First-principles data

Formula  Case  Functional  Remark  BE(Hf 4f7/2) relative to E_vac of the surface prior to adsorption (single-line experimental calibration) [eV]
hydroxylated monoclinic HfO2(001), with 7.6 bridging OH per nm²  Hf atom (in Cl2HHfO; bonded to O and 2 Cl, and to 3 O of the surface) of the adsorbed product of the step O-HfCl3* + H2O → O-HfCl2(OH)* + HCl (earlier: HfCl4 binds at O-H and loses Cl as HCl), coverage 0.95 per nm²  r2SCAN ΔSCF on r2SCAN+rVV10 geometries  its lab check passed, but had no case like this; its calibration, in a metal, may not carry over; the product may have lower forms; less sure for a transition metal in a compound  21.89